We ran DD-r²SCAN on the V$_\text{Hf}$-W$_\text{Hf}$ associate in ordered Hf$_{0.5}$Zr$_{0.5}$O$_{2}$ (Pc) (ordered alloy, lowest-energy configuration for each charge state) (remark: not checked against measurements) and found that its (2−/3−) thermodynamic transition level above the valence band edge is 4.06 eV, its linear pressure coefficient of ε(-2/-3) − E$_{VBM}$ is 14 meV/GPa and its pressure coefficient of E$_{C}$ − ε(-2/-3) is 0 meV/GPa.
When 2L WSe$_{2}$ (R-type, AbA BcB → AbA CaC sliding) (biaxial strain of -2%, stacking sequence read from the bottom up, capital letters denote anions) is calculated with DFT-LDA (remark: the same calculation in r2SCAN+rVV10 missed its lab check), the shear domain-wall width w from the Frenkel-Kontorova (FK) model is 4.26 nm.